With r2SCAN on r2SCAN+rVV10 geometries, we obtain for a surface O atom (bonded to 2 Al, and to Si of the adsorbate; 0.4 Å above the adsorbate-free surface's top heavy atom) beside reacted SiMe3(OH) (split into C2H7OSi (on Al and O) and CH3 (on Al)) on clean (0001) face of Al₂O₃ in the alpha phase (coverage 0.73 per nm²) (remark: other products may be lower) a Bader atomic charge q(O) in the electronic ground state of -1.67 e and a Bader atomic charge q(O) in the core-hole final state, hole charge counted of -0.97 e.

With r2SCAN on r2SCAN+rVV10 geometries, we obtain for an O atom (in a molecule with no bond to the surface; bonded to H and P; donating an H bond to O; one of 2 alike) of intact adsorbed BuPO3H2 on amorphous SiO₂ with 4.1 Si-CH₃ groups/nm² (coverage 0.69 per nm²) (remark: one small patch, and a learned potential made the glass) a Bader atomic charge q(O) in the electronic ground state of -1.43 e, a Bader atomic charge q(O) in the core-hole final state, hole charge counted of -0.86 e, a Bader electron gain ΔN of the adsorbate in response to core ionization (overestimates the transferred charge) of 0.09 and a range (max − min) of O 1s shifts over like atoms in the initial-state approximation of 0.07 eV.

With r2SCAN on r2SCAN+rVV10 geometries, we obtain for an O atom (bonded to H and C, and to Hf of the surface; donating an H bond to O) of intact adsorbed EtOH on pristine monoclinic HfO₂(1̄11) (coverage 0.76 per nm²) a Bader atomic charge q(O) in the electronic ground state of -1.27 e, a Bader atomic charge q(O) in the core-hole final state, hole charge counted of -0.76 e and a Bader electron gain ΔN of the adsorbate in response to core ionization (overestimates the transferred charge) of 0.22.

Calculations on Al on Ga's site next to Hf on In's site in InGaZnO4 in P2/m (Ga and Zn ordered in rows, charge +1, on the In site with 6 O at 2.17 to 2.23 Å) with r²SCAN yield a Bader charge of one O atom 1.2 Å from the defect center of -1.41 e, a Bader charge of one O atom 1.3 Å from the defect center of -1.45 e, a mean Bader charge per atom for 2 O atoms lying 2.7 Å from the defect center of -1.30 e, a mean Bader charge per atom for 2 O atoms lying 2.8 Å from the defect center of -1.43 e, a mean Bader charge per atom for 2 Zn atoms lying 2.9 Å from the defect center of 1.34 e and a mean Bader charge per atom for 2 O atoms lying 3.0 Å from the defect center of -1.31 e.